When Ga incorporated on the Zn sublattice (6-fold site) in AgZn2 [P6_3/mmc] (x_Ga = 4.17%) is calculated with LDA (remark: doubtful: the k-mesh, or the interpolation on it, may be too coarse), the density of states within about 0.4 eV of the Fermi level is 0.191 states/eV per atom. When a neutral S vacancy (site 2 of 3) in a sheet of PdNb2S6 (27-atom cell) is calculated with PBEsol (remark: doubtful: the average over energy may be far from the value at the Fermi level itself, and can even change the other way), the density of states within about 0.4 eV of the Fermi level is 0.236 states/eV per atom. We ran optB88-vdW on SiTiN2 [R-3m] and found that its density of states within about 0.4 eV of the Fermi level is 0.211 states/eV per atom. When a neutral vacancy on the Ir sublattice in cubic Laves phase YIr2 (supercell of 24 atoms) is calculated with LDA (VWN), the density of states within about 0.4 eV of the Fermi level is 0.736 states/eV per atom. We ran PBE on TaMoSe4 [P-3m1] and found that its density of states within about 0.4 eV of the Fermi level is 0.341 states/eV per atom. We ran PBEsol on cubic perovskite CaNiH3 and found that its density of states within about 0.4 eV of the Fermi level is 0.167 states/eV per atom. We ran LDA on a neutral Hf-on-Ta antisite (site 1 of 2) in HfTa2ZrSi4 [Pmm2] (32-atom cell) and found that its density of states within about 0.4 eV of the Fermi level is 0.488 states/eV per atom. We ran r2SCAN+rVV10 on Mo3CrN4 [P-3m1] and found that its density of states within about 0.4 eV of the Fermi level is 0.463 states/eV per atom. We ran TPSS on Ag6AsPO8 [P23] (remark: doubtful) and found that its density of states within about 0.4 eV of the Fermi level is 0.066 states/eV per atom. We ran r2SCAN on Al incorporated on the Ge sublattice in ordered NiGe0.25Si0.75 [R3] (1 out of 4) and found that its density of states within about 0.4 eV of the Fermi level is 0.336 states/eV per atom. When Ga incorporated on the Pt sublattice (next to 2 S and 4 Se) in ordered PtS0.5Se1.5 [Pm] (1 out of 8) is calculated with LDA, the density of states within about 0.4 eV of the Fermi level is 0.228 states/eV per atom. We ran PBEsol on O incorporated on the C sublattice in ScCrC2 [P6_3/mmc] (1 out of 16) and found that its density of states within about 0.4 eV of the Fermi level is 0.498 states/eV per atom, its spin polarisation near the Fermi level is 6.15 %, its net spin moment of the cell is 2.736 μB and its largest spin moment on one atom is 1.016 μB. We ran r2SCAN on niobium diarsenide [I4/mmm] and found that its density of states within about 0.4 eV of the Fermi level is 0.410 states/eV per atom. We ran SCAN on Al incorporated on the Si sublattice (next to 3 Nb, 9 Si and 2 Ta) in Ta2NbSi6 [C222] (x_Al = 16.7%) and found that its density of states within about 0.4 eV of the Fermi level is 0.244 states/eV per atom. When InSc5N5Sb [P3m1] is calculated with PBEsol (remark: doubtful), the density of states within about 0.4 eV of the Fermi level is 0.195 states/eV per atom. When SrO10 [P4/mcc] is calculated with PBE+D3(BJ), the density of states within about 0.4 eV of the Fermi level is 0.568 states/eV per atom. When Nb incorporated on the vanadium sublattice in MoVS3Se [P3m1] (1 out of 4) is calculated with PBE+D3(BJ), the density of states within about 0.4 eV of the Fermi level is 0.275 states/eV per atom, the spin polarisation near the Fermi level is -13.47 %, the net spin moment of the cell is 3.272 μB and the largest spin moment on one atom is 0.804 μB. When Se incorporated on the Sb sublattice in SrZn2Sb2 [P-3m1] (1 out of 12) is calculated with r2SCAN, the density of states within about 0.4 eV of the Fermi level is 0.117 states/eV per atom. We ran r2SCAN on a neutral vacancy on the Co sublattice (next to 8 Si) in Co3V2Si4 [P-3m1] (supercell of 36 atoms) and found that its density of states within about 0.4 eV of the Fermi level is 0.468 states/eV per atom. When Zr substituting for Hf in HfSiTe [P4/nmm] (25% Zr) is calculated with r2SCAN+D3(BJ), the density of states within about 0.4 eV of the Fermi level is 0.212 states/eV per atom. We ran SCAN on N incorporated on the O sublattice in cupric oxide [P4_2/mmc] (x_N = 25%) and found that its density of states within about 0.4 eV of the Fermi level is 0.433 states/eV per atom. When Au substituting for Mg (14-fold site) in Li4Mg3Cd [R-3m] (16.7% Au) is calculated with PBEsol, the density of states within about 0.4 eV of the Fermi level is 0.353 states/eV per atom. When Sr3CrN3 [P6_3/m] is calculated with PBE, the density of states within about 0.4 eV of the Fermi level is 0.267 states/eV per atom. When Nb5TeSeS2 [Cm] is calculated with LAK, the density of states within about 0.4 eV of the Fermi level is 0.480 states/eV per atom. When TaMo3S8 [Pmm2] is calculated with PBE+D3(BJ), the density of states within about 0.4 eV of the Fermi level is 0.228 states/eV per atom. When MnPd2Li [Fm-3m] is calculated with PBEsol, the density of states within about 0.4 eV of the Fermi level is 0.329 states/eV per atom, the spin polarisation near the Fermi level is -7.98 % and the largest spin moment on one atom is 3.784 μB. When Li4AgInSn2 [R-3m] is calculated with TPSS, the density of states within about 0.4 eV of the Fermi level is 0.276 states/eV per atom. We ran PBE+D3(BJ) on VNbSe4 [P-6m2] and found that its density of states within about 0.4 eV of the Fermi level is 0.601 states/eV per atom, its spin polarisation near the Fermi level is -14.12 % and its largest spin moment on one atom is 0.847 μB. When ordered Ba0.5Sr0.5Al4 [C2/m] is calculated with PBE, the density of states within about 0.4 eV of the Fermi level is 0.287 states/eV per atom. We ran r2SCAN on Pd incorporated on the Co sublattice in cubic Laves phase TiCo2 (1 out of 16) and found that its density of states within about 0.4 eV of the Fermi level is 1.327 states/eV per atom. We ran revPBE on Ti3MoRuCo [P4mm] ((001) biaxial strain, ε_∥ = +0.5%) and found that its density of states within about 0.4 eV of the Fermi level is 0.792 states/eV per atom, its spin polarisation near the Fermi level is 2.03 % and its largest spin moment on one atom is 0.644 μB. When a neutral Ru antisite on the Al site in ruthenium aluminide [P4/mmm] (-2.4% biaxial strain in the (001) plane, 32-atom supercell) is calculated with PBEsol, the density of states within about 0.4 eV of the Fermi level is 0.787 states/eV per atom.